Calculated properties

With r2SCAN+U, we obtain for Ca2TiTaO6 in C2/m an elastic constant (C11) of 275 GPa, an elastic constant (C12) of 106 GPa, an elastic constant (C13) of 146 GPa, an elastic constant (C22) of 280 GPa, an elastic constant (C23) of 106 GPa and an elastic constant (C33) of 310 GPa.
With r²SCAN, we obtain for Hf<sub>2</sub>IrIn in P4/mmm an elastic constant (C11) of 262 GPa, an elastic constant (C12) of 95.5 GPa, an elastic constant (C13) of 82.8 GPa, an elastic constant (C33) of 224 GPa, an elastic constant (C44) of 68.4 GPa and an elastic constant (C66) of 60.5 GPa.
With r2SCAN+rVV10, we obtain for MgSb<sub>4</sub>Se<sub>7</sub> in C2/m an elastic constant (C46) of -0.5 GPa.
Calculations on CsPt<sub>2</sub>Te<sub>3</sub> in R-3m with r2SCAN+rVV10 yield an elastic constant (C11) of 75.5 GPa, an elastic constant (C12) of 26.2 GPa, an elastic constant (C13) of 15.0 GPa, an elastic constant (C33) of 24.4 GPa, an elastic constant (C44) of 10.1 GPa and an elastic constant (C14) of -2.1 GPa.
With r²SCAN, we obtain for Ca<sub>3</sub>La<sub>2</sub>Si<sub>4</sub> in P2<sub>1</sub>/c an elastic constant (C46) of -2.0 GPa.
Calculations on SrZrSiO<sub>5</sub> in C2/c with r²SCAN yield an elastic constant (C11) of 186 GPa, an elastic constant (C12) of 69.7 GPa, an elastic constant (C13) of 58.4 GPa, an elastic constant (C22) of 308 GPa, an elastic constant (C23) of 87.4 GPa and an elastic constant (C33) of 195 GPa.
Calculations on MgRh6GeAs3 in P-6m2 with r²SCAN yield an elastic constant (C11) of 295 GPa, an elastic constant (C12) of 142 GPa, an elastic constant (C13) of 158 GPa, an elastic constant (C33) of 229 GPa and an elastic constant (C44) of 56.8 GPa.
With r²SCAN, we obtain for HfZr3O8 in P1 an elastic constant (C11) of 395 GPa, an elastic constant (C12) of 128 GPa, an elastic constant (C13) of 140 GPa, an elastic constant (C22) of 387 GPa, an elastic constant (C23) of 105 GPa and an elastic constant (C33) of 363 GPa.
Calculations on InSnSb in P3m1 with r2SCAN+rVV10 yield an elastic constant (C11) of 77.8 GPa, an elastic constant (C12) of 15.4 GPa, an elastic constant (C13) of 33.9 GPa, an elastic constant (C33) of 61.2 GPa, an elastic constant (C44) of 31.9 GPa and an elastic constant (C14) of -14.9 GPa.
Calculations on Au<sub>3</sub>ScO<sub>6</sub> in P-1 with r²SCAN yield an elastic constant (C44) of 55.7 GPa, an elastic constant (C55) of 40.6 GPa, an elastic constant (C66) of 108 GPa, an elastic constant (C14) of 13.6 GPa, an elastic constant (C15) of -4.1 GPa and an elastic constant (C16) of -52.1 GPa.
With r2SCAN+rVV10, we obtain for Y<sub>4</sub>Bi<sub>3</sub>Se in Cmmm an elastic constant (C44) of 28.1 GPa, an elastic constant (C55) of 68.6 GPa and an elastic constant (C66) of 27.3 GPa.
Calculations on Na2GeS3 in P21/c with r²SCAN yield an elastic constant (C44) of 14.1 GPa, an elastic constant (C55) of 13.1 GPa, an elastic constant (C66) of 9.5 GPa, an elastic constant (C15) of 2.0 GPa, an elastic constant (C25) of -2.4 GPa and an elastic constant (C35) of -5.9 GPa.
Calculations on Ni<sub>3</sub>S<sub>2</sub> in Cmcm with r²SCAN yield an elastic constant (C11) of 232 GPa, an elastic constant (C12) of 72.2 GPa, an elastic constant (C13) of 98.8 GPa, an elastic constant (C22) of 234 GPa, an elastic constant (C23) of 98.9 GPa and an elastic constant (C33) of 241 GPa.
Calculations on InGa4S7 in Pmn21 with r2SCAN+rVV10 yield an elastic constant (C44) of 13.5 GPa, an elastic constant (C55) of 18.0 GPa and an elastic constant (C66) of 15.1 GPa.
With r²SCAN, we obtain for NaMg<sub>3</sub>(HAsO<sub>4</sub>)<sub>2</sub>(AsO<sub>4</sub>) in C2/c an elastic constant (C11) of 163 GPa, an elastic constant (C12) of 44.7 GPa, an elastic constant (C13) of 65.6 GPa, an elastic constant (C22) of 190 GPa, an elastic constant (C23) of 64.6 GPa and an elastic constant (C33) of 190 GPa.
With r²SCAN, we obtain for YFe2GaC in Cmcm an elastic constant (C44) of 46.1 GPa, an elastic constant (C55) of 98.2 GPa and an elastic constant (C66) of 68.6 GPa.